Computed values

When NbTiSi2As2 [P4mm] is calculated with PBEsol+DMFT, the largest lasting moment of a d shell in the paramagnet is 0.097 μB, the largest instantaneous moment of a d shell is 1.710 μB and the mass enhancement of the quasiparticles is 1.071.
We ran hybrid DFT (HSE06) on Al8C2S7O [Cm] ((010) in-plane biaxial strain of -0.75%) and found that its calculated band gap is 3.13 eV.
We ran r²SCAN+D3(BJ) on C8H6Te2 [P21/c] (at 1.5 GPa) and found that its volume is 12.1 Å³/atom.
We ran DFT-PBEsol on Ni3PdRu2GeSi2 [Ama2] and found that its density of states within about 0.4 eV of the Fermi level is 0.602 states/eV per atom and its energy relative to the Amm2 order with 67% unlike pairs is -0.969 meV/atom.
When tetragonal Mo5Si3 [I4/mcm] (uniaxially strained by +1.5% along [110], zero transverse strain) is calculated with DFT (r2SCAN), the density of states within about 0.4 eV of the Fermi level is 0.618 states/eV per atom, the energy relative to the unstrained cell is 4.327 meV/atom and the uniaxial stress, positive in tension is 6.630 GPa.
When ZnCaGe [P63/mmc] is calculated with optB86b-vdW, the volume is 21.5 Å³/atom.
When Ti4Se3Te5 [Cm] (on the lattice of Mo4Se3Te5) is calculated with rev-vdW-DF2, the density of states within about 0.4 eV of the Fermi level is 0.778 states/eV per atom.
We ran DFT (r2SCAN) on NaCaLaBr6 [P3] and found that its bulk modulus is 35 GPa.
We ran DFT (LDA) on α-WCl6 (remark: doubtful) and found that its mean electron mass is 1.19 m_e.
When Ni2LaMgAs2 [P-3m1] is calculated with DFT (r2SCAN), the energy of formation is -0.87 eV/atom.
We ran DFT (r2SCAN) on AuRbH2S2 [Pm] and found that its lattice constant a is 4.685 Å, its lattice constant b is 4.494 Å, its lattice constant c is 6.423 Å, its density is 4.392 g/cm³, its mean distance to the nearest neighbour is 1.805 Å and its β of the conventional cell is 102.9 °.
When Au6InSb [I4/mmm] is calculated with OFR2, the volume is 18.9 Å³/atom.
We ran MACE-MPA-0 (machine-learned potential) on delta-Ni2Al3 (+1.5% shear deformation between [1-100] and [0001]) and found that its energy relative to the unstrained cell is 0.859 meV/atom and its shear stress is 1.327 GPa.
When Sn3O4 [P21/c] ([001] axis strained uniaxially by -1.5%) is calculated with LAK, the mean electron mass is 0.52 m_e.
When In3Ga2AlP6 [Pm] (at 1.5 GPa) is calculated with DFT (r2SCAN), the longest distance from In to its first shell of neighbours is 2.555 Å and the change in volume is -1.855 %.
When α2-AlTi3 (+5.4% shear deformation between [1-100] and [0001]) is calculated with r²SCAN+rVV10, the energy relative to the unstrained cell is 10.29 meV/atom and the shear stress is 3.697 GPa.